Computed values

crystal, case, method, remark, initial-state oxygen 1s core-electron binding energy minus its mean value in the film without defects [eV], "ΔE_B(O 1s, initial state) with respect to the same site in the defect-free cell [eV]"
low-density a-InGaZnO4 model with ρ = 4.75 g·cm⁻³, "O atom (neighbours Ga at 1.89 Å (which has 4 O), Ga at 1.91 Å (4 O), Zn at 1.95 Å (4 O); 2.12 Å from the defect) at an O vacancy (charge +2; the missing O was bonded to 2 In and 1 Ga; nearest metals Ga at 2.0 Å, In at 2.4 Å, Zn at 2.8 Å, Ga at 2.8 Å and In at 2.8 Å)", r2SCAN meta-GGA, "not checked against measurements; a learned potential made the glass; includes a lasting rearrangement of the glass; without the cell's charged background, about 0.2 eV higher per unit of positive charge; with the core hole its sign may differ", 0.49, 1.33